Q: What does r²SCAN+rVV10 give for a neutral indium vacancy defect (v_In) in mercury indium telluride HgIn4Te3 (space group P-43m, no. 215)?
A: The total magnetic moment change ΔM upon vacancy formation is 0.00 μB.

In the lab, V5O9 (P-1) shows a band gap of 0.2 eV.
Task: estimate the r²SCAN+U result for the vanadium oxide V5O9 (space group P1, no. 1).
Answer: computed band gap 0.40 eV

Q: What does r2SCAN give for Cs2Li3GaO4 (space group Ibam)?
A: The elongation of the Wulff shape is 1.069, the particle flatness (Wulff model) is 2.19, the area fraction of the dominant facet family in the Wulff shape is 43 %, the average surface energy of the equilibrium crystal shape is 0.46 J/m2, the ΔEf (5 nm particle) is -1.854 eV atom⁻¹ and the equilibrium crystal shape (ECS) sphericity Ψ is 0.83.

Task: estimate the r2SCAN result for a (001) slab of hafnium zirconium nitride Hf4ZrN5 (space group I4/m, no. 87) (remark: on (001), N next to Hf, H to Hf and N).
Answer: dissociation barrier of adsorbed NH3 (r2SCAN) 0.95 eV and energy of the NH3 dissociation transition state with the r2SCAN functional -0.076 eV

Task: estimate the r2SCAN result for the praseodymium copper silicide PrCu2Si2 (space group I4/mmm, no. 139).
Answer: K0 118 GPa

Q: What does r2SCAN give for ScHfRh2 (space group Fm-3m)?
A: The elongation of the Wulff shape is 1, the particle flatness (Wulff model) is 1, the average surface energy of the equilibrium crystal shape is 1.55 J/m2 and the ΔEf (5 nm particle) is -0.773 eV atom⁻¹.

Task: estimate the r²SCAN+rVV10 result for the cadmium bismuth antimonide CdBiSb (space group P1, no. 1).
Answer: density 8.49 g cm⁻³, atomization energy per atom 2.16 eV atom⁻¹ and density of states at the Fermi level 0.37 per eV per atom

Task: estimate the r²SCAN+rVV10 result for orthorhombic indium vanadate.
Answer: E_f -2.31 eV atom⁻¹

Q: What does r2SCAN give for magnesium thiochromite (space group C2/m, no. 12)?
A: The magnetization M is 0.00 μ_B/atom.

Task: estimate the r2SCAN result for a (11-21) slab of Ti-Mo-Ir compound Ti3MoIr2 (space group P-3m1, no. 164).
Answer: surface energy per unit area 3.05 J/m2

Task: estimate the r2SCAN result for the Ni-Au-Bi compound NiAuBi2 (space group P-3m1, no. 164).
Answer: E_f -0.01 eV atom⁻¹

Task: estimate the r²SCAN+rVV10 result for the CdZnSeS (11-20) surface (space group R3m, no. 160).
Answer: CBM depth below vacuum (semi-local functional) 4.41 eV and IE (semilocal DFT) 6.09 eV